Relaxed structures from a DFT study of Ga on Zn's site next to a vacancy of Zn in ZnO (P63mc)

They can include metastable forms and reference structures, such as a clean host or a free molecule. Learned potentials proposed many of the starting structures, and made any amorphous part.

A periodic cell (GaO70Zn68, charge -1), relaxed in HSE06:
139
Lattice="0 11.2078 -5.2115 8.0885 -8.4059 -5.2115 -8.0885 -8.4059 -5.2115" pbc="T T T"
O -0.007 -9.335 -13.665
O -0.005 -3.714 -13.651
Zn -3.23 -1.877 -13.052
Zn 0.031 -7.472 -13.03
Zn -1.615 -4.671 -13.041
Zn 1.635 -4.685 -13.026
Zn -0.008 -1.86 -13.018
Zn 3.231 -1.864 -13.023
O 0.008 -13.105 -11.052
O -3.24 -7.467 -11.052
O -0.012 -7.463 -11.063
O -1.63 -4.655 -11.06
O 1.605 -4.66 -11.057
O -3.24 -1.844 -11.086
O -1.646 0.926 -11.074
O -4.956 0.995 -11.05
O -1.613 -10.273 -11.05
O 1.601 -10.294 -11.044
O -0.008 -1.86 -11.041
O 3.232 -1.865 -11.041
O 1.604 0.931 -11.041
O 4.878 0.93 -11.045
O 3.232 -7.469 -10.725
Zn 3.234 1.877 -10.459
Zn -0.001 -14.952 -10.4
Zn -1.606 -12.146 -10.436
Zn 1.615 -12.143 -10.418
Zn 0.012 -9.327 -10.428
Zn -1.618 -6.523 -10.435
Zn 1.625 -6.541 -10.433
Zn -3.239 -3.7 -10.414
Zn -0.008 -3.733 -10.423
Zn 3.23 -3.746 -10.424
Zn -4.855 -0.926 -10.375
Zn -1.633 -0.927 -10.41
Zn 1.611 -0.933 -10.414
Zn 4.849 -0.936 -10.417
Zn -0.033 1.85 -10.404
Ga -6.47 1.873 -10.408
Zn -3.248 1.867 -10.362
Zn 6.475 1.868 -10.405
O -6.663 1.987 -8.623
O -1.618 -12.138 -8.462
O -3.246 -9.34 -8.452
O -1.622 -6.544 -8.457
O -4.857 -1.108 -8.506
O 3.241 1.871 -8.468
O -3.091 1.963 -8.493
O 1.62 4.662 -8.473
O 4.854 4.666 -8.478
O 1.61 -12.146 -8.439
O 3.232 -9.387 -8.422
O -0.009 -9.341 -8.448
O -4.853 -6.524 -8.448
O 1.575 -6.52 -8.409
O 4.894 -6.518 -8.423
O -6.492 -3.755 -8.45
O -3.213 -3.753 -8.444
O 0.001 -3.732 -8.442
O 3.232 -3.736 -8.44
O 6.476 -3.724 -8.445
O -1.604 -0.94 -8.439
O 1.624 -0.938 -8.433
O 4.851 -0.936 -8.438
O 0.024 1.857 -8.435
O 6.454 1.862 -8.442
O -4.859 4.685 -8.449
O -1.608 4.702 -8.434
Zn 3.238 -7.475 -7.95
Zn -4.853 -10.276 -7.846
Zn -1.623 -10.275 -7.827
Zn 1.609 -10.274 -7.814
Zn 4.849 -10.28 -7.823
Zn -3.236 -7.466 -7.829
Zn -0.012 -7.477 -7.807
Zn -1.613 -4.678 -7.816
Zn 1.613 -4.669 -7.811
Zn 4.858 -4.668 -7.829
Zn -4.851 -4.635 -7.832
Zn -0.005 -1.866 -7.813
Zn 3.237 -1.874 -7.819
Zn 6.479 -1.861 -7.818
Zn -6.446 -1.841 -7.817
Zn -3.259 -1.83 -7.818
Zn -1.664 0.938 -7.814
Zn 1.627 0.938 -7.825
Zn 4.846 0.936 -7.822
Zn -3.246 3.709 -7.81
Zn -0.01 3.726 -7.836
Zn 3.237 3.738 -7.835
Zn -1.616 6.546 -7.815
Zn 1.621 6.523 -7.845
O -3.252 -7.475 -5.865
O 3.239 -7.478 -5.901
O 3.241 3.755 -5.853
O 1.615 6.552 -5.878
O -6.462 -7.564 -5.844
O -0.018 -7.489 -5.827
O 6.493 -7.487 -5.838
O -4.866 -4.688 -5.844
O -1.619 -4.69 -5.835
O 1.617 -4.671 -5.827
O 4.86 -4.668 -5.841
O -3.225 -1.892 -5.828
O 0.002 -1.873 -5.828
O 3.24 -1.869 -5.837
O -1.594 0.932 -5.824
O 1.633 0.942 -5.837
O -3.225 3.767 -5.824
O 0.011 3.75 -5.846
O -1.604 6.568 -5.832
O 0.09 9.386 -5.843
Zn 1.624 -6.563 -5.251
Zn 4.845 -6.552 -5.256
Zn -4.854 -0.926 -5.253
Zn -3.243 1.867 -5.257
Zn -1.635 -6.561 -5.191
Zn -4.832 -6.538 -5.203
Zn -3.239 -3.748 -5.216
Zn -0.009 -3.747 -5.217
Zn 3.24 -3.742 -5.222
Zn -1.631 -0.93 -5.217
Zn 1.619 -0.928 -5.235
Zn 4.859 -0.93 -5.222
Zn 0.005 1.881 -5.226
Zn 3.242 1.893 -5.218
Zn -1.607 4.682 -5.219
Zn 1.626 4.695 -5.209
Zn 0.023 7.461 -5.206
O -3.236 -3.744 -3.232
O 0.004 -3.726 -3.233
O 3.238 -3.729 -3.24
O -1.611 -0.942 -3.224
O 1.624 -0.927 -3.246
O 0.012 1.861 -3.234
Zn 0.008 -1.865 -2.647
Zn -1.613 0.933 -2.615
Zn 1.629 0.944 -2.648
Zn -0.004 3.733 -2.613

A periodic cell (GaO70Zn68, net moment 1 μB), relaxed in HSE06:
139
Lattice="0 11.2078 -5.2115 8.0885 -8.4059 -5.2115 -8.0885 -8.4059 -5.2115" pbc="T T T"
O -0.005 -9.327 -13.662
O -0.012 -3.741 -13.669
Zn 1.619 -4.659 -13.093
Zn -0.015 -7.476 -13.026
Zn -1.619 -4.663 -13.042
Zn -3.226 -1.878 -13.041
Zn 0.002 -1.883 -13.049
Zn 3.237 -1.87 -13.027
O -3.238 -7.47 -11.055
O 0.006 -7.463 -11.059
O 3.235 -7.467 -11.058
O -1.624 -4.668 -11.056
O 1.618 -4.682 -11.103
O -3.241 -1.858 -11.052
O -0.002 -1.873 -11.066
O 3.236 -1.873 -11.05
O -1.638 0.931 -11.062
O 1.615 0.934 -11.054
O 0.008 -13.072 -11.045
O -1.615 -10.264 -11.043
O 1.62 -10.268 -11.049
O 4.865 0.931 -11.044
O -4.932 0.976 -11.004
Zn 0.013 -14.955 -10.485
Zn -1.619 -12.147 -10.442
Zn 1.609 -12.137 -10.415
Zn 0.002 -9.335 -10.424
Zn -1.62 -6.534 -10.437
Zn 1.626 -6.527 -10.421
Zn -3.239 -3.733 -10.435
Zn 0.01 -3.744 -10.446
Zn 3.232 -3.748 -10.438
Zn -4.857 -0.952 -10.422
Zn -1.61 -0.94 -10.431
Zn 1.615 -0.94 -10.439
Zn 4.848 -0.942 -10.419
Ga -6.466 1.887 -10.44
Zn -3.226 1.874 -10.413
Zn -0.007 1.87 -10.443
Zn 3.236 1.868 -10.428
Zn 6.461 1.887 -10.428
O -1.612 -12.152 -8.457
O -1.623 -6.536 -8.452
O -4.63 -6.403 -8.547
O -6.479 -3.706 -8.454
O -0.001 -3.74 -8.465
O 3.228 -3.738 -8.459
O -1.617 -0.936 -8.458
O 1.611 -0.94 -8.467
O -6.465 1.824 -8.538
O -0.011 1.872 -8.473
O 1.61 4.682 -8.452
O 4.851 4.664 -8.454
O 1.62 -12.142 -8.441
O -3.226 -9.359 -8.44
O 0 -9.336 -8.445
O 3.229 -9.34 -8.443
O 1.611 -6.53 -8.449
O 4.831 -6.544 -8.438
O -3.24 -3.736 -8.448
O 6.457 -3.7 -8.438
O -4.851 -0.936 -8.448
O 4.844 -0.924 -8.444
O -3.238 1.867 -8.449
O 3.23 1.873 -8.447
O 6.474 1.867 -8.449
O -4.829 4.672 -8.43
O -1.62 4.671 -8.449
Zn -4.879 -10.261 -7.851
Zn 1.599 0.926 -7.851
Zn -1.605 -10.297 -7.832
Zn 1.618 -10.275 -7.821
Zn 4.85 -10.271 -7.817
Zn -3.168 -7.537 -7.789
Zn 0.009 -7.468 -7.823
Zn 3.233 -7.47 -7.815
Zn -1.609 -4.662 -7.819
Zn 1.619 -4.66 -7.811
Zn 4.859 -4.674 -7.832
Zn -4.885 -4.571 -7.783
Zn -6.483 -1.851 -7.814
Zn -3.224 -1.859 -7.814
Zn 0.003 -1.871 -7.819
Zn 3.226 -1.872 -7.823
Zn 6.459 -1.856 -7.812
Zn -4.831 0.921 -7.808
Zn -1.609 0.932 -7.816
Zn 4.847 0.937 -7.831
Zn -3.223 3.735 -7.801
Zn -0.001 3.734 -7.823
Zn 3.225 3.749 -7.84
Zn -1.625 6.538 -7.814
Zn 1.611 6.558 -7.835
O -0.009 -1.862 -5.854
O 3.233 -1.861 -5.855
O -1.622 0.925 -5.857
O 1.605 0.934 -5.883
O 0.001 3.742 -5.861
O -3.229 -7.475 -5.841
O -0.007 -7.468 -5.849
O 3.225 -7.473 -5.835
O 6.463 -7.475 -5.84
O -4.857 -4.677 -5.834
O -1.617 -4.663 -5.843
O 1.61 -4.659 -5.834
O 4.844 -4.662 -5.845
O -3.239 -1.87 -5.84
O -3.227 3.732 -5.83
O 3.23 3.743 -5.85
O -1.613 6.549 -5.833
O 1.617 6.55 -5.845
O 0.087 9.391 -5.793
O -6.452 -7.555 -5.588
Zn 3.194 1.854 -5.321
Zn -4.853 -6.544 -5.214
Zn -1.611 -6.523 -5.206
Zn 1.612 -6.528 -5.217
Zn 4.851 -6.531 -5.23
Zn -3.231 -3.733 -5.204
Zn 0 -3.711 -5.193
Zn 3.231 -3.718 -5.206
Zn -4.849 -0.928 -5.208
Zn -1.613 -0.928 -5.203
Zn 1.609 -0.909 -5.16
Zn 4.84 -0.941 -5.221
Zn -3.215 1.863 -5.194
Zn 0.008 1.859 -5.16
Zn -1.604 4.663 -5.197
Zn 1.601 4.67 -5.225
Zn 0 7.462 -5.215
O 1.635 -1.046 -3.264
O -0.104 1.952 -3.274
O 3.255 -3.751 -3.221
O -3.242 -3.735 -3.231
O -0.022 -3.731 -3.213
O -1.631 -0.942 -3.221
Zn 0.03 -1.812 -2.647
Zn -1.567 0.95 -2.625
Zn -0.006 3.713 -2.616

A periodic cell (GaO70Zn68, charge -1), relaxed in HSE06:
139
Lattice="0 11.2078 -5.2115 8.0885 -8.4059 -5.2115 -8.0885 -8.4059 -5.2115" pbc="T T T"
O 0.002 -9.361 -13.647
O -0.006 -3.734 -13.642
Zn 0.006 -7.476 -13.08
Zn 1.624 -4.673 -13.086
Zn -1.623 -4.665 -13.03
Zn -0.007 -1.864 -13.04
Zn 3.249 -1.855 -13.038
Zn -3.263 -1.849 -13.008
O -1.632 -10.272 -11.053
O -3.242 -7.475 -11.068
O -0.015 -7.494 -11.051
O 1.625 -4.646 -11.056
O -0.007 -1.856 -11.055
O 3.245 -1.856 -11.056
O -4.708 0.846 -11.084
O 1.618 0.945 -11.06
O -0.03 -13.042 -11.031
O 1.623 -10.275 -11.041
O -1.619 -4.68 -11.046
O -3.241 -1.901 -11.027
O -1.597 0.956 -11.032
O 4.822 0.951 -11.045
Zn 1.605 -6.531 -10.513
Zn -4.879 -0.909 -10.453
Zn -1.639 -0.92 -10.452
Zn -3.276 1.878 -10.46
Zn 0.011 -14.967 -10.428
Zn 1.618 -12.17 -10.429
Zn -1.64 -12.133 -10.407
Zn -0.012 -9.35 -10.424
Zn -1.622 -6.553 -10.434
Zn -3.242 -3.759 -10.422
Zn 0 -3.731 -10.449
Zn 3.241 -3.725 -10.442
Zn 1.621 -0.927 -10.449
Zn 4.882 -0.917 -10.446
Zn 0.01 1.891 -10.442
Zn 3.231 1.884 -10.429
Zn 6.509 1.875 -10.433
O -3.244 -9.33 -8.457
O 3.244 -9.336 -8.453
O -4.847 -6.544 -8.46
O 1.631 -6.545 -8.512
O 4.85 -6.542 -8.455
O -0.004 -3.737 -8.464
O 3.243 -3.735 -8.461
O -1.625 -0.931 -8.462
O 1.617 -0.928 -8.468
O 4.859 -0.932 -8.459
O -0.013 1.879 -8.456
O -1.634 -12.132 -8.424
O 1.62 -12.14 -8.442
O -0.005 -9.344 -8.442
O -1.619 -6.535 -8.449
O 6.476 -3.751 -8.436
O -6.461 -3.736 -8.425
O -3.25 -3.732 -8.439
O -4.851 -0.845 -8.391
O -3.315 1.819 -8.397
O 3.23 1.877 -8.449
O 6.474 1.877 -8.436
O -4.834 4.682 -8.436
O -1.616 4.661 -8.448
O 1.616 4.675 -8.448
O 4.845 4.682 -8.434
O -6.394 1.823 -8.149
Zn 1.621 -4.679 -7.859
Zn -4.892 -10.252 -7.757
Zn -1.643 -10.258 -7.802
Zn 1.619 -10.271 -7.827
Zn 4.886 -10.257 -7.8
Zn -3.243 -7.474 -7.811
Zn 0.01 -7.464 -7.849
Zn 3.231 -7.468 -7.823
Zn -4.856 -4.703 -7.79
Zn -1.62 -4.669 -7.829
Zn 4.853 -4.672 -7.815
Zn -6.49 -1.88 -7.803
Zn -3.219 -1.879 -7.821
Zn 0.004 -1.87 -7.848
Zn 3.239 -1.863 -7.842
Zn 6.466 -1.877 -7.821
Ga -4.862 0.938 -7.828
Zn -1.602 0.925 -7.831
Zn 1.615 0.938 -7.837
Zn 4.857 0.937 -7.835
Zn 0.006 3.745 -7.812
Zn 3.232 3.742 -7.814
Zn -3.234 3.757 -7.817
Zn -1.592 6.55 -7.805
Zn 1.615 6.551 -7.804
O 0.016 -7.452 -5.863
O -6.47 -7.269 -5.885
O -1.603 -4.659 -5.851
O 1.621 -4.665 -5.879
O -3.219 -1.86 -5.851
O 0.004 -1.865 -5.875
O 3.233 -1.865 -5.869
O -4.807 0.903 -5.926
O -1.61 0.932 -5.863
O 1.616 0.93 -5.868
O -0.171 9.235 -5.893
O -3.207 -7.457 -5.825
O 3.225 -7.455 -5.849
O 6.444 -7.452 -5.834
O 4.838 -4.662 -5.841
O -4.82 -4.634 -5.822
O -3.235 3.716 -5.843
O 0.003 3.721 -5.839
O 3.229 3.72 -5.839
O -1.627 6.491 -5.837
O 1.62 6.503 -5.82
Zn -4.867 -6.556 -5.22
Zn -1.6 -6.523 -5.22
Zn 1.619 -6.514 -5.213
Zn 4.845 -6.526 -5.203
Zn -3.21 -3.727 -5.201
Zn 0.016 -3.724 -5.224
Zn 3.223 -3.722 -5.214
Zn -4.841 -0.967 -5.204
Zn -1.596 -0.934 -5.213
Zn 1.619 -0.935 -5.226
Zn 4.839 -0.932 -5.211
Zn -3.206 1.863 -5.205
Zn 0.012 1.855 -5.207
Zn 3.23 1.851 -5.211
Zn -1.613 4.651 -5.2
Zn 1.617 4.65 -5.195
Zn 0.009 7.492 -5.219
O 0.011 -3.743 -3.261
O -1.612 -0.919 -3.258
O 1.614 -0.932 -3.275
O -3.215 -3.722 -3.224
O 3.221 -3.734 -3.248
O -0.005 1.867 -3.249
Zn 0.031 -1.853 -2.552
Zn -1.605 0.931 -2.595
Zn 0.006 3.711 -2.578
Zn 1.616 0.896 -2.544
